DFT results

When AlN in the layered hexagonal phase constrained to stay flat, with As replacing 8.33% of the anions (supercell of Al48N44As4, σ_ij = 0 for all components) is calculated with r2SCAN+rVV10, the ECN of Al is 4.4, the average first-shell bond length of Al is 1.964 Å, the ECN of N is 4.7, the average first-shell bond length of N is 1.961 Å, the ECN of As is 4.7 and the average first-shell bond length of As is 2.367 Å.

When h-BN-like bulk Al0.67Sc0.33N (layers kept flat) with 4.17% cation-site Zn and 4.17% anion-site O substitution (unstressed, disorder represented by a single Al30Sc16Zn2N46O2 quasirandom cell) is calculated with r2SCAN+rVV10, the ECN of Al is 4.5, the average first-shell bond length of Al is 1.971 Å, the ECN of Sc is 4.8, the average first-shell bond length of Sc is 2.105 Å, the ECN of Zn is 4.6 and the average first-shell bond length of Zn is 2.080 Å.